Simulation summary

| formula | symmetry | case | theory | ionization potential (IP) [eV] |
|---|---|---|---|---|
| As2 Au1 Ba2 Cu1 | P-6m2, #187 | (11-20) facet, 11.0-Å-thick slab | r²SCAN+D3(BJ)-ATM+SOC | 3.34 |
| F6 Mn2 Sr1 | P-31m, #162 | (10-11) facet, 7.0-Å-thick slab | r²SCAN+rVV10 | 5.01 |